According to r²SCAN + SOC, Sb2S3 (space group P21/c) has an undoped thermopower S at 900 K with relaxation time inversely proportional to the DOS of -478 μV K⁻¹.